Q: What does r2SCAN meta-GGA give for a Zn atom (neighbours O at 1.97, 2.02, 2.04 and 2.09 Å; H at 1.74 Å; nearest metal In at 2.99 Å; 1.74 Å from the defect) at interstitial H (charge 0; as H on metal; nearest metals Zn at 1.7 Å, Zn at 2.3 Å, Zn at 2.9 Å, Ga at 3.1 Å and In at 3.4 Å) in a-InGaZnO4 (low density, 5.24 g/cc) (remark: a learned potential made the glass; the isotropic part lacks core polarization; this form is never the stable one in HSE06)?
A: The isotropic ⁶⁷Zn hyperfine coupling constant is -4.3 MHz, the ⁶⁷Zn hyperfine coupling A_xx (smallest-magnitude principal value) is -9.1 MHz, the intermediate-magnitude principal value of the ⁶⁷Zn hyperfine tensor is 17.0 MHz and the principal ⁶⁷Zn HFCC (largest in magnitude) is -20.8 MHz.